Calculated properties

Ru4EuB4 (No. 86) by PBE -> shear modulus 91 GPa, Young's modulus 240 GPa
TiWFe2B2 (P-62m) by r2SCAN -> shear modulus 182.5 GPa, Young's modulus 441 GPa